Crystal & Space group & System & Functional & Remark & Magnetic moment [Bohr magnetons per atom] & measured \\
\hline
Na₃CoO₃ & #217 & uniaxial strain ε = -1.5% along [001] & DFT-PBE & - & 0.57 & - \\
Cd2FeO6 & - & sheet & DFT-r2SCAN & - & 0.00 & - \\
RhBaSrO$_{4}$ & #107 & (001)-plane biaxial strain: -2.4% & DFT-PBEsol & doubtful & 0.10 & - \\
BiFeSrBaSe$_{6}$ & #216 & 1.5 GPa & DFT-PBEsol & - & 0.28 & - \\
Co$_{8}$Nb$_{3}$Ti & #115 & - & LAK & - & 1.22 & - \\
V$_{2}$Se$_{5}$ & #55 & 3 GPa & DFT-r2SCAN & - & 0.31 & - \\
FeBi$_{2}$ScO$_{6}$ & #146 & +3% biaxial strain parallel to (0001), zero out-of-plane strain & mBJ & - & 0.50 & - \\
hexagonal GaMn$_{3}$ & - & - & DFT-PBE & not the ground state & 0.99 & saturation moment per atom = 0.015 μB (Ni3Sn type (D0_19), 0 K, from saturation magnetization) \\
IrCo2Pt & I-4m2 & -1% biaxial strain in the (100) plane & DFT-PBEsol & - & 0.74 & - \\
VPtSi & F-43m & - & rSCAN & - & 0.33 & - \\
Cr$_{3}$AsO$_{7}$ & #160 & - & PBE+U & - & 0.82 & - \\
AlCoMg$_{2}$O$_{5}$ & #46 & - & DFT-r2SCAN & - & 0.00 & - \\
CrVCl$_{6}$ & - & sheet, uniaxial strain ε$_{yy}$ = -0.5%, y in-plane and ⊥ shortest lattice vector & DFT-HSE06 & - & 0.62 & - \\
PtRuMn$_{6}$N$_{2}$ & #123 & - & LAK & - & 1.98 & - \\
Pb$_{2}$Hg$_{2}$Mn & #69 & - & WC & - & 0.54 & - \\
Fe$_{7}$MnB$_{4}$ & #35 & - & DFT-PBE & - & 1.00 & - \\
FeCaOS & #36 & 2 GPa & DFT-PBE & - & 0.00 & - \\
AgMnP & #189 & - & RPBE & not the ground state & 1.46 & - \\
Re4Se3Te5 & P3m1 & - & rev-vdW-DF2 & - & 0.06 & - \\
NiPd & #166 & ε = -1.5% along [11-20], all other strain components zero & DFT-PBE & - & 0.50 & - \\
FeMnGe$_{2}$ & #191 & (0001)-plane biaxial strain: +0.5% & DFT-PBE & - & 0.73 & - \\
GdAlO3 & Pm-3m & - & r2SCAN+rVV10 & - & 1.40 & - \\
SnCr$_{2}$Ba$_{3}$O$_{9}$ & #186 & - & DFT-r2SCAN & - & 0.27 & - \\
Bi$_{2}$MnCa & #129 & (100)-plane biaxial strain: +3.6% & DFT-PBEsol & - & 0.00 & - \\